rhombohedral magnesium cyanamide [R3m]
functional: DFT (r2SCAN)
electronic contribution to the dielectric constant: 2.77
lowest zone-centre optical mode frequency: 83 cm^-1
frequency of the highest optical mode at the Γ point (LO–TO splitting included): 2328 cm^-1
average polar-mode frequency ⟨ω⟩: 102 cm^-1

monoclinic DyScB2O6 [C2]
functional: DFT (r2SCAN)
electronic contribution to the dielectric constant: 3.37
lowest zone-centre optical mode frequency: 31 cm^-1
frequency of the highest optical mode at the Γ point (LO–TO splitting included): 1426 cm^-1

tetragonal magnesium indium telluride [I-42m]
functional: DFT (r2SCAN)
electronic contribution to the dielectric constant: 7.73

NaGaO2 [I-42d]
functional: DFT (r2SCAN)
electronic contribution to the dielectric constant: 2.95
lowest zone-centre optical mode frequency: 144 cm^-1
frequency of the highest optical mode at the Γ point (LO–TO splitting included): 756 cm^-1
average polar-mode frequency ⟨ω⟩: 228 cm^-1

monoclinic Ta2Sr3O8 [Pm]
functional: DFT (r2SCAN)
electronic contribution to the dielectric constant: 3.70
lowest zone-centre optical mode frequency: 43 cm^-1
frequency of the highest optical mode at the Γ point (LO–TO splitting included): 851 cm^-1
average polar-mode frequency ⟨ω⟩: 80 cm^-1

LiB6C [Amm2]
functional: DFT (r2SCAN)
electronic contribution to the dielectric constant: 7.10
lowest zone-centre optical mode frequency: 265 cm^-1
frequency of the highest optical mode at the Γ point (LO–TO splitting included): 1501 cm^-1

NaIrS2 [Fd-3m]
functional: DFT (r2SCAN)
electronic contribution to the dielectric constant: 8.83

LaTaON2 [Pmc21]
functional: DFT (r2SCAN)
electronic contribution to the dielectric constant: 8.50
minimum optical vibrational frequency: 66 cm^-1
frequency of the highest optical mode at the Γ point (LO–TO splitting included): 952 cm^-1
highest principal index of refraction: 3.12
largest principal Born effective charge of Ta: 9.32 e